Formula & Symmetry & Functional & Remark & Energy of mixing from Ag3PS4 and Ag3PTe4 in the Pmn21 structure [meV/atom] \\
\hline
Ag$_{3}$PTe$_{2}$S$_{2}$ & Pc & DFT-HSE06 & doubtful: the cell and its end members may not have kept one structure & 17.13 \\